Mg6TeSe5 (C2/m); DFT-PBEsol; transverse elastic wave velocity in the polycrystal 3.076 km/s; Debye temperature from elastic constants 366.5 K
TaGdNaKO5 (P4/nmm), (100) slab, 8.5 Å film; HISS; calculated energy band gap 4.74 eV